freestanding (010)-oriented Hf0.5Zr0.5O2 thin film 6 cation layers thick, cut from the ferroelectric orthorhombic Pca2_1 phase, polarized along c, alternating planes of hafnium and zirconium, 2 oxygen per 27 Å² of each face exchanged one-to-one for NH by one-shot HSE06 on r2SCAN+rVV10 orbitals and geometries (remark: not checked against measurements; the bare film is only metastable) => ΔE_rxn of the bare slab with NH3, evolving H2O, per O exchanged for NH (negative if exothermic) 0.823 eV
Mo(N(CH3)2)4(NH2)* → Mo(N(CH3)2)4* + NH2* over Mo/N-terminated β-Mo2N(001) by harmonic transition-state theory on RPBE//rev-vdW-DF2 => base-10 logarithm of the forward reaction rate constant in s⁻¹ at 200 °C 4.3, base-10 logarithm of the forward reaction rate constant in s⁻¹ at 300 °C 6.0, base-10 logarithm of the forward reaction rate constant in s⁻¹ at 400 °C 7.1, log10 kb (s⁻¹ per site, unit coverages) at 300 °C 4.6